Compound; Symmetry; Case; Method; Result
AgPd₂Ca₂; Immm; -; LDA; electronic DOS in a window of about ±0.2 eV centered on the Fermi energy 0.327 states/eV per atom
gamma titanium aluminide; -; -3% biaxial strain in the (001) plane; PBE; "electronic DOS in a window of about ±0.2 eV centered on the Fermi energy 0.922 states/eV per atom; mean Fermi velocity ⟨vF⟩ 3.761 10⁵ m/s"